Calculations on rutile GeO2 in P42/mnm with r2SCAN, quasi-harmonic to first order yield a r²SCAN linear thermal expansion coefficient αc at 300 K of 2.2 10⁻⁶/K. As measured, GeO2 (P42/mnm) has a linear thermal expansion coefficient of 1.7 10⁻⁶/K (rutile, along c, 298 K).